DFT results

Li5Si (#191) by r²SCAN -> magnetic moment per atom 0.00 μB per atom
Sn3(PO4)F3 (#146) by r2SCAN+rVV10 -> magnetic moment per atom 0.00 μB per atom
LiSb2Te (#123) by r2SCAN+rVV10 -> magnetic moment per atom 0.00 μB per atom
RbCdSb (#198) by r²SCAN -> magnetic moment per atom 0.00 μB per atom
SrGaGe (#156) by PBEsol -> magnetic moment per atom 0.00 μB per atom
defect chalcopyrite zinc thiogallate by r²SCAN -> magnetic moment per atom 0.00 μB per atom
beryllium pyrophosphate (#12) by r2SCAN+rVV10 -> magnetic moment per atom 0.00 μB per atom
bismuth selenobromide (#156) by r2SCAN+rVV10 -> magnetic moment per atom 0.00 μB per atom
Zr7B10N2 (#164) by r²SCAN -> magnetic moment per atom 0.00 μB per atom
NOClF2 (Pm) by r²SCAN -> magnetic moment per atom 0.00 μB per atom
Hf3ZnN (Cmcm) by r2SCAN+rVV10 -> magnetic moment per atom 0.00 μB per atom
K2Si4O9 (C2) by r²SCAN -> magnetic moment per atom 0.00 μB per atom
BaHg2Bi2 (#166) by r2SCAN+rVV10 -> magnetic moment per atom 0.00 μB per atom
Cu2ZrCl6 (#2) by r2SCAN+D4 -> magnetic moment per atom 0.00 μB per atom
Li2HgCd (#216) by PBEsol -> magnetic moment per atom 0.00 μB per atom
Ti2PbC (P63/mmc) by r²SCAN -> magnetic moment per atom 0.00 μB per atom